{"compound": "thermal ALD of Rh on Rh(211) from Rh(hfac)(CO)2, then NH3", "system": "doses: 10 Pa for 2 s then 100 Pa for 10 s, with 5 s purges, hfac: hexafluoroacetylacetonate", "method": "a mean-field microkinetic model on optB88-vdW//rev-vdW-DF2 (worse than guessing on published processes)", "remark": "this model missed its lab check; every site acts as a step edge in the model; the precursor already loosens a ligand as it lands; the model has no sink for the precursor's carbon, so any that stays limits growth; no sign that the precursor is stable", "highest temperature of the ALD window (scanned from 50 to 400 °C) [°C]": 400}
{"compound": "thermal (plasma-free) ALD of Ir on Ir(111), IrH(PF3)4 + H2O2 chemistry", "system": "doses: 10 Pa for 2 s then 100 Pa for 10 s, with 5 s purges", "method": "a mean-field microkinetic model on r2SCAN+rVV10//rev-vdW-DF2 (worse than guessing on published processes)", "remark": "this model missed its lab check; the window has gaps; near this end, growth that counts as self-limited may still rise with the dose", "highest temperature of the ALD window (scanned from 50 to 400 °C) [°C]": 400}
{"compound": "thermal ALD of Pt on Pt(111) from Pt(acac)2, then HI, then H2", "system": "doses: 10 Pa for 2 s then 100 Pa for 10 s then 100 Pa for 10 s, with 5 s purges, acac: acetylacetonate", "method": "a mean-field microkinetic model on r2SCAN+rVV10//rev-vdW-DF2 (worse than guessing on published processes)", "remark": "this model missed its lab check; the model has no sink for the precursor's carbon, so any that stays limits growth; no sign that the precursor is stable; the window has gaps", "highest temperature of the ALD window (scanned from 50 to 400 °C) [°C]": 400}